Calculated properties

compound & symmetry & experiment & theory & computed VBM–CBM gap [eV] \\
\hline
Cu2GaSe2S & Cc, monoclinic & - & HSE06 & 0.00 \\
Zr3NbO & Pm-3m, cubic & - & r2SCAN+rVV10 & 0.00 \\
Sr8RhZr7O24 & P-1, triclinic & - & r2SCAN0 & 3.01 \\
CsCl-type thallium iodide & - & TlI (Cmcm): band gap = 2.79 eV & an optimally tuned hybrid with spin-orbit coupling & 1.66 \\
CuGa(SO4)2 & C2/m, monoclinic & - & HSE06 & 4.13 \\
Ba7MnNb4V4O24 & C2, monoclinic & - & HSE06 & 2.45 \\
strontium titanate & R-3, rhombohedral & SrTiO3 (perovskite): band gap = 3.2 eV (approximate value) & HSE06 & 5.40 \\
Ba3(BO3)As & P63/mmc, hexagonal & - & G0W0 with spin-orbit coupling & 2.92 \\